Simulation summary

Q: What does PBEsol give for AgMg₂Sc₃ [P4/mmm, No. 123]?
A: The E_form is -0.12 eV/atom.

Q: What does r2SCAN give for a neutral vacant Pb site (Va_Pb) in MgPb₂S₄Sn [P1̄, No. 2] (32 atoms/cell)?
A: The theoretical widest DOS gap near the Fermi level E_F is 0.638 eV and the theoretical ε(lowest unoccupied) − ε(highest occupied) is 0.638 eV.

Q: What does PET-OMat-S+D3(BJ) (machine-learned potential) give for HgMg₄SeTe₄ [I4̄, No. 82]?
A: The cell volume per atom is 31.8 Å³ per atom.

Task: estimate the r2SCAN result for a (101̄0)-oriented surface of PTe₂Y₃ [P3̄m1, No. 164] (10.7 Å thick).
Answer: near-Fermi-level density of states (DOS, window half-width ≈ 0.2 eV) 0.524 states/eV per atom

Task: estimate the sX-LDA result for a (1 0 1)-oriented surface of O₄OsRb₂ [I4̄2m, No. 121] (15.2 Å thick).
Answer: theoretical lowest direct band-gap energy E_dir 1.986 eV

Q: What does LDA give for a (1 1 0)-oriented surface of GeSc₅Te₄ [I4/m, No. 87] (12.9 Å thick)?
A: The work function is 3.63 eV.

Q: What does HSE06 give for a (0 0 1)-oriented surface of Te₂Zr [C2/m, No. 12] (14.5 Å thick) (remark: doubtful: it includes the strain energy of another functional's geometry)?
A: The surface energy σ is 0.98 J/m2.

Task: estimate the HISS result for a (112̄0)-oriented surface of Br₆CsMnSc [P312, No. 149] (6.8 Å thick).
Answer: electron affinity (EA) 3.01 eV

Task: estimate the PBEsol result for Hg replacing Cu (Hg_Cu) in elpasolite CuF₆K₂Na (1-in-4 replacement).
Answer: substitution energy 1.95 eV

Task: estimate the r2SCAN result for a (0 0 1)-oriented surface of B1 SbU (12.2 Å thick) (remark: doubtful: the run may have ended in a false, metastable or unconverged electronic or spin state).
Answer: work function 3.69 eV

Q: What does HSEsol give for Br₄K₂Sn [C2/m, No. 12]?
A: The theoretical lowest direct band-gap energy E_dir is 3.201 eV.

Q: What does HSE06 give for a (1 0 0)-oriented surface of K₂O₄PtRb [I4̄m2, No. 119] (12.7 Å thick)?
A: The near-Fermi-level density of states (DOS, window half-width ≈ 0.2 eV) is 0.570 states/eV per atom.

Task: estimate the HSE06+D3(BJ) result for a sheet of Sn2ZnO3 [Pmn21] (1 layer).
Answer: VBM depth below vacuum 5.74 eV

Q: What does r2SCAN give for AuMg₄O₅ [I4/m, No. 87]?
A: The cell volume per atom is 10.2 Å³ per atom.

Task: estimate the r2SCAN+D3(BJ) result for Bi2Te2S [C2/m].
Answer: G_VRH 18.99 GPa, E_VRH 47.26 GPa and ν (Hill average) 0.244

Q: What does rev-vdW-DF2 give for a 2D form of Bi₂S₃Sb₂Se₃ [Pmc2₁, No. 26] (N = 2 layers) (remark: doubtful)?
A: The electron affinity (EA) is 4.65 eV.

Q: What does PBEsol give for Ag₂AlInSe₄ [C2, No. 5]?
A: The enthalpy of mixing ΔH_mix from the I4̄2d end members AgInSe₂ and AgAlSe₂ is 1.562 meV per atom.

Task: estimate the PET-OMAD-S (machine-learned potential) result for C₆MoN₂Ti₆V [Pm, No. 6].
Answer: aggregate shear-wave velocity V_S 5.428 km/s and Debye temperature from elastic wave velocities 842.7 K

Task: estimate the r2SCAN result for Pb substituting for As in a sheet of SnAsTe3 (1 in 7) (remark: doubtful: the cells may differ in a second way, such as a distortion that only some of them made, so their differences needn't come from the stated change).
Answer: work function 5.01 eV

Q: What does LDA give for As replacing Se (As_Se) (site 3 of 4) in MoS₂Se₄Te₂W₃ [P3m1, No. 156] (1-in-12 replacement) (remark: doubtful: it includes the strain energy of another functional's geometry)?
A: The substitution energy is 1.38 eV.

Q: What does PET-OMAD-S (machine-learned potential) give for LaAu2AgAl2 [P-3m1]?
A: The c44 is 30.74 GPa, the ν (Hill average) is 0.331, the speed of sound (longitudinal, polycrystalline) is 3.786 km/s, the aggregate shear-wave velocity V_S is 1.903 km/s and the Debye temperature from elastic wave velocities is 234.7 K.

Task: estimate the r2SCAN+D4 result for BaSrAu6Ga4 [P6/mmm].
Answer: theoretical band gap 0.00 eV

Task: estimate the SevenNet-l3i5 (machine-learned potential) result for a neutral Ga-on-Sc antisite in Y2ScGaN [P4/mmm] (30-atom cell, from the pure elements).
Answer: formation enthalpy 1.07 eV

Task: estimate the PBEsol result for a neutral vacant Pt site (Va_Pt) (12-fold site) in CaPt₅Sb [P1̄, No. 2] (42 atoms/cell).
Answer: near-Fermi-level density of states (DOS, window half-width ≈ 0.4 eV) 0.581 states/eV per atom